Computed values

TlI (space group R3m)
functional: HSE06
computed electronic band gap: 2.4 eV
lab value: TlI (Cmcm): band gap = 2.8 eV

EuCO3 (space group Pmmn)
functional: r²SCAN+rVV10
volume per atom: 11 Å³/atom

LiCo(SO4)2 (space group P-4)
functional: r²SCAN+U
total magnetic moment per atom: 0.0 Bohr magnetons per atom

NaSiB3 (space group R-3m)
functional: r²SCAN
incompressibility: 112 GPa